1. SiF4 + PH3 → PH2SiF3 + HF protolysis transition state in the gas phase, singlet path: ωB97X-D3(BJ) r_H–F (forming bond) 1.26 Å, Mayer bond order between the bond-forming H and F atoms 0.33
2. gas-phase transition state for the protolysis MoOF4 + (CH3)2NNH2 → MoO(CH3N(CH3)NH)F3 + HF, singlet path: ωB97X-D3(BJ) r_H–F (forming bond) 1.19 Å, Mayer bond order between the bond-forming H and F atoms 0.46
3. SiF2(OH)2···H2O precursor complex on the gas-phase protolysis pathway to SiF(OH)3 + HF, singlet: ωB97X-D3(BJ) hydrogen–fluorine distance for the bond that the reaction forms 4.11 Å, Mayer bond index of the H-F bond that the reaction creates 0.00
4. pre-reactive complex in the gas-phase reaction of ReF6 with (CH3)2NNH2 forming Re(CH3N(CH3)NH)F5 and HF, doublet: ωB97X-D3(BJ) hydrogen–fluorine distance for the bond that the reaction forms 1.97 Å, Mayer bond index of the H-F bond that the reaction creates 0.00
5. post-reaction complex of the gas-phase protolysis SiF3NH2 + NH3 → SiF2(NH2)2 + HF, singlet: ωB97X-D3(BJ) hydrogen–fluorine distance for the bond that the reaction forms 0.96 Å, Mayer bond index of the H-F bond that the reaction creates 0.87
6. formation of Mo(OH)Cl4F from MoOCl4 and HF via gas-phase addition: ωB97X-D3(BJ) d(H–F) of the broken bond in the product 4.23 Å, Mayer bond order (MBO) of the cleaved H–F bond in the product 0.00, r_Mo–F (new bond, product geometry) 1.83 Å, Mayer bond order of the product's new molybdenum–fluorine bond 0.98, r_H–O (new bond, product geometry) 0.97 Å, Mayer bond order of the product's new hydrogen–oxygen bond 0.92
7. post-reaction complex of the gas-phase protolysis Mo(CH3O)2F4 + CH3OH → Mo(CH3O)3F3 + HF, singlet: ωB97X-V hydrogen–fluorine distance for the bond that the reaction forms 0.95 Å, Mayer bond index of the H-F bond that the reaction creates 0.89
8. the transition state of the gas-phase protolysis NbF2I3 + HI → NbFI4 + HF, singlet path: ωB97X-D3(BJ) r_H–F (forming bond) 1.28 Å, Mayer bond order between the bond-forming H and F atoms 0.29
9. Ga(OH)2F···H2O precursor complex on the gas-phase protolysis pathway to Ga(OH)3 + HF, singlet: ωB97X-D3(BJ) hydrogen–fluorine distance for the bond that the reaction forms 2.47 Å, Mayer bond index of the H-F bond that the reaction creates 0.00